clean β-Si3N4(10-10) slab, surface N atom (bonded to 3 Si; 2.1 Å below the adsorbate-free surface's top heavy atom) beside intact adsorbed acetic acid, at a coverage of 0.76/nm² by HSE06 ΔSCF on r²SCAN+rVV10 geometries (remark: its lab check passed, but had no case like this; at best metastable, as a reacted form is lower; a bond of the surface opens) → binding energy E_b of the nitrogen 1s level with respect to the vacuum level of the surface without adsorbates (calibrated to one measured line) 403.09 eV, ΔBE(N 1s) vs. the substrate peak -0.50 eV
ZrO2 in the antipolar Pbca structure, dual-substituted on the cation sublattice with 6.25% Ga and 6.25% V, fully relaxed, single Zr28Ga2V2O64 SQS by r²SCAN+rVV10 → volume per cation 32.91 Å^3
amorphous oxide of Ga and Zn in the atomic ratio 5:1, O atom (bonded to 3 Ga at 1.84 to 1.90 Å), melt-quench model no. 5, without defects by HSE06 on r²SCAN geometries (remark: such values missed their lab check; a learned potential made the glass) → electric quadrupole coupling constant C_Q of the O-17 nucleus 5.96 MHz
gas-phase ligand exchange MoOCl4 + Al(N(CH3)2)3 → MoO(N(CH3)2)Cl3 + Al(N(CH3)2)2Cl by PW6B95-D3(BJ)//ωB97X-D3(BJ) (ωB97X-V for some structures) (remark: not checked against measurements) → enthalpy of activation at 298 K (singlet pathway, from separated reactants) -97.4 kJ/mol
amorphous In-Ga-Zn oxide (In:Ga:Zn = 2:1:2), O atom (bonded to 3 In and 1 Zn; 3.16 Å from the defect) at interstitial H (charge -1; as H on metal; nearest metals In at 1.8 Å, In at 2.0 Å, Zn at 2.4 Å, Zn at 2.7 Å and In at 3.2 Å) by DFT-r2SCAN (remark: such values missed their lab check; a learned potential made the glass; usually not the lowest form at this charge) → electric quadrupole coupling constant C_Q of the O-17 nucleus 1.59 MHz, asymmetry parameter η of the electric field gradient tensor 0.73
gaseous Ni(iPr-amd), name: (N,N'-diisopropylacetamidinato)nickel by binary-encounter-Bethe (BEB) theory on G0W0 levels//ωB97X-D3(BJ) (remark: not checked against measurements) → maximum total EI cross section 32.9 Å², electron energy at the ionization cross section maximum 78 eV
SiH3Cl* → SiH2Cl* + H* on CoSi(100) (Co/Si-terminated) with 0.6 nm⁻² of preadsorbed 1,4-diisopropyl-1,4-diazabutadiene, 1.56 nm² cell, iPr-dad: 1,4-diisopropyl-1,4-diazabutadiene by r²SCAN+rVV10//rev-vdW-DF2 (remark: the same calculation in rev-vdW-DF2 missed its lab check on clean surfaces' barriers; the slab's lower magnetic state isn't used) → E_TS − E(separately adsorbed products) 0.81 eV, energy of the activated complex relative to the reactant in the gas phase -1.59 eV
bixbyite In2O3, Ga–vacancy complex (Ga_In–V_In), first In site 6-coordinate by O, mean 2.19 Å, second In site 6-coordinate by O, mean 2.19 Å, spin-only moments 1 μB (charge -2) and 0 μB (charge -3), charge -3 in a higher-lying local minimum by HISS (remark: one charge is never the lowest (negative U); such values missed their lab check) → vertical photoionisation energy for electron release from charge state -3 2.32 eV
reaction HfCp2N* → HfCpN* + (Cp)* on Hf/N-terminated HfN(100) by harmonic transition-state theory on optB88-vdW//rev-vdW-DF2 (remark: the same calculation in rev-vdW-DF2 missed its lab check on barriers) → log10 k_b (s⁻¹ per site, unit coverages) at 300 °C 9.1
clean (0001) surface of ruthenium, C atom (bonded to 3 H and Si; one of 3 alike) of intact adsorbed SiMe3(OMe), at a coverage of 0.99/nm² by RPBE ΔSCF on r²SCAN+rVV10 geometries (remark: not checked against measurements; the hole is probably overscreened in this small cell; a charge-transfer final state, so the main line may lie higher) → core-level C 1s binding-energy shift (relative to C bonded to 3 H and Si in gaseous SiMe3(OMe), after adding the adsorbate-free surface's work function) 0.18 eV
CCHCC(O)CH2CH2CC on Ir(100) by r²SCAN+rVV10//rev-vdW-DF2 (remark: the same calculation in rev-vdW-DF2 missed its lab check) → formation energy relative to CH4(g), H2O(g) and H2(g) 8.18 eV
short-circuited Ir/o-Hf0.5Zr0.5O2/Ir heterostructure (polar Pca2_1 phase, all layers (111)-oriented), 6 cation planes thick, ordered alloy, fcc Ir strained to fit the film, abrupt single-domain model, polarization counted from cubic fluorite, with 1 O added for each outermost cation at its top interface, polarized toward the top interface by r²SCAN+rVV10 (remark: not checked against measurements) → E_⊥ in the film (normal to the film plane, negative if opposing P) 6.5 MV/cm
amorphous In-Ga-Zn oxide (In:Ga:Zn = 1:3:2), O atom (of a hydroxyl; neighbours Ga at 1.88 Å (which has 5 O), In at 2.59 Å (6 O); H at 0.968 Å; 0.97 Å from the defect) at interstitial H (charge +1; as a hydroxyl; nearest metals Ga at 2.4 Å, Zn at 2.6 Å, In at 3.0 Å, Ga at 3.1 Å and Zn at 3.3 Å), 1 eV broadening, energy scale calibrated to ZnO's measured peak by r²SCAN with a full core hole (remark: such values missed their lab check; a learned potential made the glass) → O K-edge absorption onset at a cross section of 0.25 Mb 533.02 eV, center of gravity of the O K-edge absorption from 528 to 548 eV 538.93 eV, O K-edge XAS peak position (1st of 2 peaks) 536.2 eV, position of the 2nd of 2 oxygen K-edge absorption peaks 538.3 eV
gaseous Zr(O)H2, name: dihydridooxozirconium by PBE0-D3(BJ)//ωB97X-D3(BJ) → adiabatic EA 1.38 eV
Si2Cl6 adsorbed on Si-terminated CoSi2(111) precovered with 3.4 acac per nm², 1.49 nm² cell, acac: acetylacetonate by rev-vdW-DF2 (remark: this method missed its lab check on clean surfaces; the surface itself rearranges; the layer rearranges into a lower form than its reference; the layer has a lower arrangement that the search missed; the clean surface's cell may differ in width) → shift in adsorption energy vs. the clean surface (positive if weaker) 0.05 eV
zinc substituting for aluminum near the interface of amorphous Al2O3 on amorphous InGa3Zn2O8, 4.8 Å from interface 2 in a-Al2O3, coordinated by 5 O by DFT-r2SCAN (remark: one site in one model; shallow levels aren't counted; a stable charge may be missing) → most stable defect charge state with the Fermi energy at the amorphous InGa3Zn2O8 valence-band edge 0.00 e, stable charge state with the Fermi level at the conduction band minimum of a-InGa3Zn2O8 -1 e